Q: What does r²SCAN give for Pt6SbAsTe2 [R3m]?
A: The net magnetization is 0.0 μB per atom.

Task: estimate the r²SCAN result for cubic BaInNb2O6 [Fm-3m, No. 225] (wavelength: 633, thickness: 10).
Answer: redness (a*) -17, b* component in CIE L*a*b* color space 3, C* 17, flat-surface solar absorptance 65 %, visible light transmittance of a film 10 nm thick 83 % and width of the spectral range with hyperbolic behavior 0.00 eV

Q: What does HSE give for tetragonal Be2GeSiN4 [I-4, No. 82] (temperature: 300, grain: 1000)?
A: The lattice thermal conductivity along the c axis at 300 K (BTE, HSE06) is 113.29 W m-1 K-1.

Task: estimate the G0W0@r2SCAN result for D03 Fe3Co (start: r²SCAN).
Answer: τe at 2 eV (G₀W₀) 8.1 fs, G0W0 electron inelastic mean free path at 2 eV 2.6 nm, τh at 2 eV (G₀W₀) 6.8 fs, hole λ_inel (2 eV, G₀W₀) 1.1 nm, G0W0 electron inelastic mean free path at 5 eV 1.2 nm and λ_maj/λ_min for electrons at 2 eV (G0W0) 11.9

In experiments on CaCO3 (R-3c), the surface energy is 0.23 J/m² (experimental).
Q: What does r²SCAN give for the (021) facet of monoclinic CaCO3 [Cc, No. 9] (remark: may be polar)?
A: The surface energy σ is 0.8 J/m^2.

Task: estimate the r2SCAN+rVV10, from the Fermi surface result for cubic LiIn2S4 [Fd-3m, No. 227].
Answer: average unscreened plasma frequency 1.60 eV

Q: What does r2SCAN+rVV10 give for the (010) facet of monoclinic ZnIn2Ga2As4Te [Cm, No. 8]?
A: The IP is 5.1 eV.

Q: What does r²SCAN give for hexagonal Tc2OsC [P-6m2, No. 187]?
A: The ρ_calc is 13.82 g/cm³, the E_hull (compound itself excluded from the hull) is 14 meV per atom, the E_coh is 7.13 eV/atom and the density of states at the Fermi level is 0.45 per eV per atom.

Task: estimate the revTPSS result for cubic MgAg7 [Fm-3m, No. 225].
Answer: net magnetization 0.0 μB per atom

Q: What does r2SCAN+rVV10 give for orthorhombic InGaP2 [Pmn2_1, No. 31]?
A: The volume per atom is 23 Å³/atom.

Task: estimate the r²SCAN result for orthorhombic CuPdO2 [Pmmm, No. 47].
Answer: ρ_calc 7.18 g/cm³, E_hull (compound itself excluded from the hull) 48 meV per atom, E_coh 4.07 eV/atom and density of states at the Fermi level 0.30 per eV per atom

Q: What does r2SCAN+rVV10 give for the (210) facet of cubic Ba2ZnTaO6 [Fm-3m, No. 225]?
A: The work function is 5.4 eV.

Q: What does r2SCAN+rVV10 give for rhombohedral Hg3Mo8Se16 [R3m, No. 160]?
A: The net magnetization is 0.0 μB per atom.

Q: What does HSE give for HfNb2O7 [C2/c]?
A: The εs is 34.

Task: estimate the Meep, on r2SCAN result for tetragonal Re2IrAl2 [I4/mmm, No. 139].
Answer: contrast for dense lines and spaces on the mask 95.4 % and mask ΔBF between two pitches 5.9 nm

Q: What does r²SCAN give for calcite-type AlBO3 [R-3c]?
A: The εs is 8.

Task: estimate the Boltzmann equation in r2SCAN+U result for tetragonal NiPdO2 [I4_122, No. 98] (temperature: 300).
Answer: mean relative phonon linewidth at 300 K (BTE, r2SCAN+U) 0.95 % and off-diagonal share of the phonon thermal conductivity at 300 K in an r2SCAN+U BTE calculation 0.93 %

Q: What does r²SCAN give for tetragonal Ba4LaO4 [I4/m, No. 87]?
A: The plasma energy (minimum over polarisation directions) is 2.45 eV, the plasma frequency anisotropy ωp,mid/ωp,max along the principal axes is 0.53, the flat-surface solar absorptance is 61 %, the visible light transmittance of a film 200 nm thick is 5 %, the negative of the ratio of the real to the imaginary part of the permittivity at 555 nm is 0.00 and the reflectance at 555 nm is 24 %.

Q: What does r2SCAN+rVV10 give for cubic InAl3Sb4 [P-43m, No. 215]?
A: The net magnetization is 0.0 μB per atom.

In experiments on Cu2S (chalcocite, P21/c), the density is 5.7 g/cm³ (specific gravity). In experiments on Cu2S (γ (chalcocite), P21/c), the smallest direct gap is 1.7 eV (film, 300 K, transmission and reflection).
Task: estimate the HSE result for Cu2S [P6122].
Answer: computed minimum direct band gap 1.59 eV, ρ_calc 4.99 g/cm³ and E_hull (compound itself excluded from the hull) 44 meV per atom

Q: What does HSE give for Be3GeSiON4 [Imm2]?
A: The formation energy is -1.3 eV/atom.

Task: estimate the r2SCAN+rVV10, from the Fermi surface result for tetragonal Li5Te4I [I4/mmm, No. 139].
Answer: average unscreened plasma frequency 3.54 eV

Task: estimate the r²SCAN result for Rb3MgTiBr9 [P-31m].
Answer: computed Kane parameter Ep for the transition across the lowest direct bandgap 0.00 eV

Q: What does HSE give for monoclinic Ag2HgSiTeS3 [Cm, No. 8]?
A: The computed band gap is 1.1 eV.